Computed values

MACE-MPA-0+D3(BJ) (machine-learned potential) run on SnPbAuI7 (P1) finished: ΔHf = -0.7 eV per atom
HSE06 run on FeGa2Se4 (I-4) (remark: doubtful: it includes the strain energy of another functional's geometry) finished: ΔHf = -0.7 eV per atom
PBEsol run on CsRbAs2H2 (Cm) (remark: doubtful: it relaxed to a cell whose proportions differ from the given one's by over 8%) finished: V/N = 26 Å^3/atom
r2SCAN run on Ba2Sr2CuPdO4Se2 (I-4m2) finished: D_calc = 5.958 g cm⁻³, average nearest-neighbor distance = 2.433 Å, lattice parameter a = 5.690 Å, c-axis length = 14.49 Å, average distance d_avg from Cu to the 4 nearest atoms = 1.950 Å, average distance d_avg from Pd to the 4 nearest atoms = 2.073 Å
HSE12s run on Mo2PtCu (Pmm2) finished: calculated energy band gap = 0.0 eV
PBEsol run on ZrAu4Ag (C2/m) finished: bulk modulus = 154 GPa
PBEsol run on Co2AgSn4 (R-3m) finished: ΔHf = -0.1 eV per atom
PBEsol run on PtHgF6 (R-3) finished: average electron effective mass = 2.23 m_0
r2SCAN run on YBS3 (C2/m), +0.75% biaxial strain in the (001) plane finished: lowest q = 0 optical phonon frequency ν_opt (minus sign if imaginary) = 103.8 cm-1
PET-MAD-S 1.6 (machine-learned potential) run on In4Sn2TeS (I-4) finished: V/N = 34 Å^3/atom
SevenNet-0 (machine-learned potential) run on Sc2RuIr (P4/mmm) finished: lowest q = 0 optical phonon frequency ν_opt (minus sign if imaginary) = 64.44 cm-1
PBEsol run on LiAgMoO4 (I-4) finished: static εr = 7
MACE-MPA-0 (machine-learned potential) run on MgScPdCu (F-43m) finished: lowest q = 0 optical phonon frequency ν_opt (minus sign if imaginary) = 86.97 cm-1
HSE12s run on Ta2MoN3 (R32) (remark: without LO-TO splitting) finished: ω_max(Γ) = 609 cm-1
PBEsol run on CsPSO2 (Immm) (remark: doubtful) finished: average electron effective mass = 2.38 m_0
PBEsol run on Li2HgSe (Fm-3m) finished: bulk modulus = 38 GPa
r2SCAN run on AgNi2VS4 (P-42m), +1.2% uniaxial strain along [110] finished: DOS near EF (about ±0.2 eV) = 0.521 states/eV per atom, spin polarization near EF = -97.37 %, largest single-site spin moment (m_max) = 0.757 μ_B, total energy per atom referenced to zero strain = 0.194 meV per atom, uniaxial tensile stress (negative in compression) = 0.320 GPa
PBEsol run on MgRh2B2 (I4/mmm) finished: room-temperature resistivity = 15 uOhm cm
LDA run on Cu2CrS4 (I-42m) finished: elastic stiffness c33 = 43.22 GPa, elastic stiffness c44 = 17.90 GPa, Poisson's ratio νH in the Hill approximation = 0.260
MACE-MPA-0 (machine-learned potential) run on Ag4Ge2Te5S (Cm) finished: vt (polycrystal) = 1.333 km s⁻¹, Debye temperature derived from elastic moduli = 142.9 K
HSE06 run on Ra2YPO6 (Fm-3m) finished: calculated energy band gap = 6.2 eV
HSE03 run on BaRh (P63/mmc) finished: DOS near EF (about ±0.2 eV) = 0.463 states/eV per atom, average electron speed at the Fermi level = 6.652 10⁵ m/s
PBEsol run on La3CuN (P4/mmm) finished: ΔHf = -0.6 eV per atom
HSE06 run on YTeH (P-6m2), -2.4% uniaxial strain along [0001] finished: calculated smallest direct gap = 2.152 eV